First-principles data

With r²SCAN, we obtain for KAlS2 (C2) an electron effective mass of 0.40 m0.